Computed values

Crystal  Space group  Functional  Remark  Formation energy referenced to the Imma phases of LaGaO₃ and LaAlO₃ [meV atom⁻¹]
lanthanum aluminum gallium oxide (La₂AlGaO₆)  C2/m  LDA  doubtful: it includes the strain energy of another functional's geometry  3.823